compound; space group; system; functional; remark; result
O vacancy with added 2 H near the interface of SiO2 on the polar faces of 4H-SiC; -; 0.9 Å into the amorphous SiO2 from interface 1, the Si face, (0001), of 4H-SiC against SiO2; HISS; "one site in one model; not checked against measurements"; passivation reaction energy (negative if exothermic) exchanging atoms with H2 molecules (Fermi level at mid-gap of 4H-SiC) -0.33 eV
dried amorphous SiO2 substrate with exposed, strained silicon sites and 1.4 × 10¹⁴ free OH groups per cm²; -; O atom (bonded to H and C, and to Si of the surface) of intact adsorbed MeOH, coverage 0.69 per nm²; HSE06 ΔSCF on r2SCAN+rVV10 geometries; "not checked against measurements; one small patch, and a learned potential made the glass; the surface is metastable, as it has a lower form"; core-level O 1s binding-energy shift (relative to O bonded to H and C in gaseous MeOH) 2.44 eV
gas-phase dissociative electron attachment e⁻ + AlEt → Al⁻ + C2H5; -; -; B2GP-PLYP-D3(BJ)//ωB97X-D3(BJ); not checked against measurements; thermochemical threshold energy at 0 K 2.40 eV
isolated neutral Co–Ni atom pair; -; lowest electronic state found, head-on collision, by centre-of-mass energy; scalar-relativistic ωB97M-V; not checked against measurements; "distance of closest approach (at 1000 eV) 0.524 Å; distance of closest approach (at 3000 eV) 0.3734 Å"
tetragonal STO; I4/mcm, tetragonal; V_Sr-V_O pair, charge +1, spin 1/2, on the O site with 4 Sr and 2 Ti at a mean 2.49 Å, about C1 symmetry, nucleus: Sr with 11 O at 2.58 to 2.82 Å, 2.58 Å from the atom with the most spin; DD-PBE0 on HSE06 geometries; "this charge is never the stable one; some of the distortion may be the host's own; the isotropic part lacks core polarization"; "isotropic ⁸⁷Sr hyperfine coupling a 5.58 MHz; axial ⁸⁷Sr hyperfine coupling b (A∥ = a + 2b) -0.44 MHz"
a 6-atom Ag cluster on TiN(111), with a full layer of F in the places of the next N; -; lowest flat-lying form; r2SCAN+rVV10; an idealized termination; "shortest Ag-Ag distance within the cluster 2.65 Å; shortest distance to a surface F atom 3.03 Å; net Bader charge on the cluster 0.19 e; net Hirshfeld spin moment on the cluster 0.0 μB; adhesion energy against the free cluster frozen in this shape (positive if bound) 0.99 eV"
reaction Al(C2H5)(Cp)* → Al(Cp)* + C2H5* on Al/Rh-terminated RhAl(110); -; -; RPBE//rev-vdW-DF2; -; activation barrier from the adsorbed reactant 0.81 eV
Co(tmeda)(CH3)Cl adsorbed on Co(0001); -; tmeda: tetramethylethylenediamine; r2SCAN+rVV10//rev-vdW-DF2; "the same calculation in rev-vdW-DF2 missed its lab check; its magnetic state may differ from rev-vdW-DF2's; some starts fell apart, so it may be short-lived"; formation energy (against Co(s), CH4(g), NH3(g), HCl(g) and H2(g)) 5.50 eV
amorphous InGaZnO4 of low density (5.24 g/cm³); -; "Zn atom (with a share of the trapped electrons; neighbours O at 1.94 and 1.99 Å; nearest metal Ga at 2.46 Å; 3.83 Å from the defect) at interstitial H (charge -1; as a hydroxyl; nearest metals Zn at 2.7 Å, In at 2.7 Å, Ga at 3.0 Å, Ga at 3.1 Å and In at 3.2 Å)"; DFT (r2SCAN); "such values missed their lab check; a learned potential made the glass; metals trap two of the electrons, and in HSE06 such forms are almost never as stable as charge +1; includes a lasting rearrangement of the glass"; "quadrupole coupling C_Q of ⁶⁷Zn 41.4 MHz; field-gradient asymmetry η 0.18"
Pca2_1 HfO2 (100) slab in vacuum (12 cation layers); -; polar axis c, bare; one-shot HSE06 on r2SCAN+rVV10 orbitals and geometries; "this method missed its lab check; the k-mesh can miss a band edge"; ionisation energy (from the bulk band edge, mean of both faces) 8.79 eV
NH3 adsorbed on Si-terminated ZrSi2(021) (axes c < a < b); -; -; r2SCAN+rVV10//rev-vdW-DF2; the same calculation in rev-vdW-DF2 missed its lab check on binding energies; "harmonic free energy of adsorption at 10 Pa (200 °C) 0.16 eV; harmonic free energy of adsorption at 10 Pa (300 °C) 0.39 eV; harmonic free energy of adsorption at 10 Pa (400 °C) 0.61 eV"
4H-silicon carbide; -; O_C, 4H polytype, charge 0, on the C site with 4 Si at 1.89 Å, atom: O with 2 Si at 1.68 Å, part of the defect; HSE06 ΔSCF on r2SCAN geometries; such values missed their lab check; core-level O 1s binding-energy shift (relative to O on C's site at charge +2) -2.76 eV
SnS2 on HfS2 (antiparallel heterobilayer, AbC BaC stacking); -; sites lettered from the bottom, anions in capitals, strained to a common lattice; optB86b-vdW; not checked against measurements; "electrostatic potential step (vacuum above minus below) -55.0 mV; interlayer shear mode of rigid layers 13.9 cm-1; interlayer breathing mode of rigid layers 31.6 cm-1"
reaction cyclo[CH2CH2CH2CHCH]* → cyclo[CH2CH2CHCHCH]* + H* on Mo/Si-terminated tetragonal MoSi2(110); -; -; RPBE//rev-vdW-DF2; not checked against measurements; reaction energy (each species adsorbed separately) 0.33 eV
bixbyite indium(III) oxide; -; O_i-Hf_In pair, charge -1, on the In site with 6 O at 2.13 to 2.23 Å; DFT (r2SCAN); such values missed their lab check; "initial-state O 1s binding-energy shift from the perfect crystal (one atom 3.2 Å from the defect's centre) -0.54 eV; initial-state O 1s binding-energy shift from the perfect crystal (one atom 3.3 Å from the defect's centre) -0.44 eV; initial-state O 1s binding-energy shift from the perfect crystal (one atom 3.4 Å from the defect's centre, the lower in value of 2 sorts there) -0.88 eV; initial-state O 1s binding-energy shift from the perfect crystal (one atom 3.4 Å from the defect's centre, the higher in value of 2 sorts there) -0.57 eV; initial-state O 1s binding-energy shift from the perfect crystal (one atom 3.6 Å from the defect's centre) -0.25 eV"
layered hexagonal phase of GaN containing magnesium at 12.5% and hafnium at 12.5% of the cation sites, constrained to stay flat; -; stress-free, one quasi-random Ga36Mg6Hf6N48 cell; DFT-PBEsol; not checked against measurements; energy relative to the wurtzite phase 259.7 meV per formula unit
unsupported 6-cation-layer ZrO2 (100) slab cleaved from the monoclinic P21/c phase; -; with 1 × (O replaced by 2 Cl) on each face per 28 Å² cell; r2SCAN+rVV10; not checked against measurements; "surface energy (mean of both faces, relative to the crystal and free HCl and H2O at 0 K) 1.01 J/m²; energy relative to the bulk monoclinic (P21/c) phase and free HCl and H2O at 0 K 290.2 meV per cation; energy change from the bare film (per O replaced by 2 Cl, taking up HCl and giving off H2O, negative if favorable) -1.631 eV; magnitude of the difference between its faces' vacuum levels 0.00 eV; change in ionisation energy from the bare film (from the bulk band edge, mean of both faces) 1.13 eV"
H at the Σ5 (310)[001] symmetric tilt grain boundary in fcc Cu; -; one solute atom per 0.81 nm²; DFT-PBEsol; only its sign in r2SCAN was checked against measurements; Rice-Wang change in the work of separation per solute atom (negative if embrittling) (solute at its most stable site on either fracture surface) -0.43 eV
the Si vacancy on Si-terminated MnP-type PdSi(011); -; ideal cut, lowest-energy termination; r2SCAN + transition-state theory with r2SCAN vibrations; "this method missed its lab check on pure metals' adatoms; this ideal face wouldn't be stable in equilibrium"; "log10 of the defect's own diffusion coefficient in cm²/s at 300 °C (across [100]) -12.5; log10 of the surface mass-transport diffusivity δD in cm³/s at 100 °C (across [100], stoichiometric crystal) -30.7; log10 of the surface mass-transport diffusivity δD in cm³/s at 300 °C (across [100], stoichiometric crystal) -23.6; log10 of the surface mass-transport diffusivity δD in cm³/s at 400 °C (across [100], stoichiometric crystal) -21.6"
amorphous SiOCN containing 11 atomic percent hydrogen (modeled as Si40O40N18C10H14); -; reaction Si-N + H2 → Si-H + H-N of one molecule with one Si-N bond, at one 1.77 Å bond picked as typical, with the attacked Si bonded to 1 O, 2 N and 1 C, and the leaving N to 3 Si at angles of 107° and 122° to the bond; r2SCAN+rVV10; "the glass is a bond-switching model; the attacked bond doesn't fully break"; "zero-point correction to the transition-state energy (relative to the free gas and the empty glass) 0.15 eV; zero-point correction to the reaction energy (from the free gas and the empty glass) 0.30 eV"
regular Si–O bond near the a-SiO2/a-InGaZnO4 interface (model 2); -; 2.1 Å into the amorphous SiO2 from interface 1, total charge 0, reaction: Si-O + HF → Si-F + H-O; DFT (r2SCAN); "one path at one site in one model; may include a change elsewhere in the stack; not checked against measurements"; "energy of the initial state relative to the neutral site alone and HF in the gas -0.12 eV; energy of the transition state relative to the neutral site alone and HF in the gas 1.81 eV; energy of the final state relative to the neutral site alone and HF in the gas 1.02 eV"
wurtzite Al0.67Sc0.33N with Ca on 12.5% of the cation sites and compensating vacancies on 4.17% of the N sites; -; stress-free, one quasi-random Al26Sc16Ca6N46 cell; hybrid DFT (HSE06); "the same calculation in r2SCAN+rVV10 missed its lab check; linear only in small strains"; electromechanical coupling kt² 30.9 %
gaseous MoMeF2; -; name: difluoro(methyl)molybdenum; ωB97M-V//ωB97X-D3(BJ); -; "change in the cation's energy on relaxing from the neutral's geometry -0.39 eV; change in the anion's energy on relaxing from the neutral's geometry -0.28 eV"
adsorbed Co(NO) on Co/Si-terminated CoSi(100); -; -; rev-vdW-DF2; -; "net Bader charge on the adsorbate -0.60 e; work function change on adsorption (one adsorbate per 1.17 nm²) 0.17 eV; highest harmonic wavenumber of the adsorbate 1573 cm-1"
a-InGaZnO (In:Ga:Zn = 5:1:3); -; "12 O atoms (those within 4 Å of the defect) at interstitial H (charge -1; as H on metal; nearest metals In at 1.9 Å, In at 1.9 Å, In at 2.5 Å, In at 2.8 Å and Zn at 3.3 Å)"; DFT (r2SCAN); "not checked against measurements; a learned potential made the glass; usually not the lowest form at this charge; without the cell's charged background, about 0.2 eV higher per unit of positive charge"; mean initial-state O 1s binding-energy shift (relative to the same atoms without the defect) -0.16 eV
the aqueous cleavage of the Si-N bond of Si(NH2)3-NHSiH3 (a cluster model of silicon nitride) by F⁻ with NH4⁺; -; 3 further explicit waters, etchant at 1 mol/L, its parts already together, associative path; ωB97M-V/SMD//B3LYP-D4; this method missed its lab check; "Gibbs energy of the reactant complex relative to the separated reactants (25 °C) 25.8 kJ/mol; Gibbs energy of the first transition state relative to the separated reactants (Si-F forms, 25 °C) 56.6 kJ/mol; Gibbs energy of the first intermediate relative to the separated reactants (adduct, 25 °C) 38.4 kJ/mol; Gibbs energy of the second transition state relative to the separated reactants (H transfer, 25 °C) 50.8 kJ/mol; Gibbs energy of the second intermediate relative to the separated reactants (adduct, 25 °C) 24.3 kJ/mol; Gibbs energy of the product complex relative to the separated reactants (25 °C) -42.9 kJ/mol"
a-InGaZnO (In:Ga:Zn = 3:2:1); -; "In atom (neighbours O at 2.05, 2.10, 2.11, 2.18 and 2.38 Å; nearest metal In at 3.10 Å; 3.86 Å from the defect) at an O vacancy (charge +1; the missing O was bonded to 2 In and 1 Ga; nearest metals In at 1.8 Å, In at 2.1 Å, Ga at 2.3 Å, In at 3.0 Å and Ga at 3.4 Å)"; HSE06 on r2SCAN geometries; "not checked against measurements; a learned potential made the glass; it may ionize in a larger cell; this method's Ga and In couplings were 30 to 70% too small in two measured radicals; the isotropic part lacks core polarization; this form is never the stable one in HSE06"; "isotropic ¹¹⁵In hyperfine coupling 63.0 MHz; principal ¹¹⁵In hyperfine value (smallest in size) 62.2 MHz; principal ¹¹⁵In hyperfine value (middle in size) 62.2 MHz; principal ¹¹⁵In hyperfine value (largest in size) 64.6 MHz"
magnesia; Fm-3m, cubic; C_O, charge +2, spin 1, about C2v symmetry, nucleus: Mg with 6 O at 2.02 to 2.38 Å, 3.18 Å from the atom with the most spin, mean of 2 alike; PBEsol on HSE06 geometries; "this charge is never the stable one; the isotropic part lacks core polarization"; "isotropic ²⁵Mg hyperfine coupling a -1.07 MHz; axial ²⁵Mg hyperfine coupling b (A∥ = a + 2b) -0.21 MHz"
the reaction N2H4* + F* → NH2NH* + HF* on Ir(111) precovered with 11.6 F per nm²; -; 1.03 nm² cell; rev-vdW-DF2; "this method missed its lab check on clean surfaces' barriers; a lower minimum lies just before the saddle"; activation barrier from the separately adsorbed reactants 0.65 eV
substitutional defect Y_Se in an unsupported 2H-MoSe2 sheet one monolayer thick; -; -; dielectric-dependent range-separated hybrid r2SCAN; -; "most stable charge with Fermi level in mid gap 0.00 e; highest stable charge 1 e; lowest stable charge -1 e"
W(110) with an adlayer of N atoms; -; 1.14 nm² cell; r2SCAN+rVV10//rev-vdW-DF2; -; mean formation energy per adsorbate (14.1 per nm², against N2(g)) -1.53 eV
the gas-phase dissociation ZrEt4 → ZrEt3 + C2H5; -; -; PBE0-D3(BJ)//ωB97X-D3(BJ); not checked against measurements; bond dissociation energy at 0 K 2.83 eV